Computed values

compound, system, functional, remark, result
Li_Ti substitutional defect in amorphous TiN, mean of the per-site values, DFT (r2SCAN), not checked against measurements; a learned potential made the glass; some hops end in hardly any well; sites were chosen for an easy hop of the host's atom, "migration barrier into a neighboring Ti vacancy 0.13 eV; difference in vacancy-mediated diffusion activation energy from Ti self-diffusion, taken as barrier difference less vacancy binding energy -0.88 eV"
Mg_Ti substitutional defect in amorphous TiSi, mean of the per-site values, RPBE on r²SCAN geometries, not checked against measurements; a learned potential made the glass; sites were chosen for an easy hop of the host's atom, migration barrier into a neighboring Ti vacancy 0.37 eV
Au_Ti substitutional defect in amorphous TiN, mean of the per-site values, DFT (r2SCAN), not checked against measurements; a learned potential made the glass; other atoms move most in some hops; some hops don't start from their lowest state; sites were chosen for an easy hop of the host's atom, migration barrier into a neighboring Ti vacancy 0.19 eV
Mg_Ti substitutional defect in amorphous Ti₄₂C₁₇N₄₁, mean of the per-site values, RPBE on r²SCAN geometries, not checked against measurements; a learned potential made the glass; sites were chosen for an easy hop of the host's atom, migration barrier into a neighboring Ti vacancy 0.43 eV